r2SCAN+U run on PuFeF5 in C2/c, no. 15 finished: convex hull distance ΔE_hull = 92 meV per atom, volumetric mass density = 5.74 g/cm^3, ΔHf (incl. SOC) = -3.379 eV atom⁻¹
r2SCAN+rVV10 run on Ba4NS in C2/m, no. 12 finished: average volume per atom = 39 A^3/atom